Calculated properties

Task: estimate the DFT (r2SCAN) result for BaPtBi in P213.
Answer: net magnetic moment 0.0 μB/atom

Q: What does DFT (r2SCAN) give for B6O3N4 in P31m?
A: The net magnetic moment is 0.0 μB/atom.